| formula | space group | case | experimental value | method | remark | result |
|---|---|---|---|---|---|---|
| LiLu2NbO6 | P2_1/c | - | - | PBEsol | - | volume 11 Å³ per atom |
| Pb4Ge3Sn | Cmm2 | +1% equibiaxial strain in (100) | - | r2SCAN | - | lattice constant a 8.596 Å; lattice constant b 9.278 Å; lattice constant c 6.780 Å; density 7.158 g/cm³; mean distance to the nearest neighbour 2.677 Å; shortest distance from Sn to its first shell of neighbours 2.689 Å |
| Hf2MoCoIr2Si3 | Amm2 | - | - | MACE-MPA-0 (machine-learned potential) | without LO-TO splitting | highest zone-center phonon frequency 359 cm⁻¹ |
| SrPdCu4 | P-6m2 | -0.75% equibiaxial strain in (0001) | - | r2SCAN | - | volume 16 Å³ per atom |
| MgCoIrSn | F-43m | +1.5% equibiaxial strain in (110) | - | MACE-MPA-0 (machine-learned potential) | - | volume 16 Å³ per atom |
| Ba2PtO2F2 | I4/mmm | - | - | r2SCAN | - | volume 17 Å³ per atom |
| RhCu5 | P-3m1 | - | - | r2SCAN | - | volume 12 Å³ per atom |
| Ni7Ge | P-6m2 | - | - | PBEsol | - | volume 11 Å³ per atom |
| MnCu5Sb | P4/mmm | - | - | MACE-MPA-0 (machine-learned potential) | - | volume 15 Å³ per atom |
| NiS2O7 | P-1 | - | - | PBEsol | - | net magnetic moment 0.2 μB per atom |
| ZnS | P63/mmc | - | ZnS (cubic, F-43m): refractive index 2.4 (at 632 nm, 298 K) | OFR2 | - | onset of strong absorption (10 per μm) 3.076 eV; reflectance at 589 nm 18.86 %; refractive index at 589 nm 2.534; extinction coefficient at 589 nm 0.058; refractive index at 193 nm 2.077; extinction coefficient at 193 nm 1.863 |
| C12H12F12 | P-1 | - | - | SCAN | - | theoretical smallest direct gap 6.984 eV |